Calculated properties

Task: estimate the HSE06 on r²SCAN geometries result for a Ga atom (neighbours O at 1.87, 1.89 and 1.94 Å; H at 1.54 Å; nearest metal Ga at 3.04 Å; 1.54 Å from the defect) at an O vacancy with one H 2.0 Å away (charge -1; as H on metal; the missing O was bonded to 3 Ga; the metals nearest to the vacant site are Ga at 1.2 Å, Ga at 1.5 Å, Ga at 2.9 Å, Ga at 3.3 Å and Ga at 3.5 Å) in amorphous oxide of Ga and Zn in the atomic ratio 5:1 (remark: such values missed their lab check; a learned potential made the glass; metals trap two of the electrons; includes a lasting rearrangement of the glass).
Answer: C_Q (e²qQ/h) of ⁷¹Ga -32.3 MHz and EFG asymmetry parameter η 0.29

Task: estimate the HSE06 on r²SCAN geometries result for a Ga atom (bonded to 6 O; 3.53 Å from the defect) at an O vacancy holding one H (charge +1; as H on metal; the missing O was bonded to 3 Ga; nearest metals Ga at 1.6 Å, Ga at 2.8 Å, Ga at 3.0 Å, Ga at 3.1 Å and Ga at 3.3 Å) in Ga₂O₃ (amorphous) (remark: such values missed their lab check; a learned potential made the glass).
Answer: C_Q (e²qQ/h) of ⁷¹Ga -22.9 MHz

Q: What does r²SCAN with semicore states give for a Ga atom (bonded to 4 O at 1.81 to 1.87 Å) (the lower in coupling of 2 such) in amorphous In-Ga oxide (In:Ga = 1:5) (defect-free, quenched sample 6) (remark: such values missed their lab check; a learned potential made the glass)?
A: The C_Q (e²qQ/h) of ⁷¹Ga is -16.5 MHz.

Task: estimate the LAK on r²SCAN geometries result for a Ga atom (bonded to 4 O at 1.82 to 1.90 Å) (the higher in coupling of 2 such) in amorphous oxide of Ga and Zn in the atomic ratio 1:1 (defect-free, quenched sample 7) (remark: such values missed their lab check; a learned potential made the glass).
Answer: C_Q (e²qQ/h) of ⁷¹Ga 23.3 MHz